compound & system & theory & Co–hydroxido Wiberg BO & smallest Co–O(water) Wiberg bond index (WBI) & maximum cobalt–water bond order (Wiberg) \\
\hline
[Co(OH)$_2$(H$_2$O)$_4$]⁺(aq) & singlet with an octahedral ligand arrangement & ωB97M-V/SMD//B3LYP-D4 with no outer waters & 0.57 & 0.23 & 0.32 \\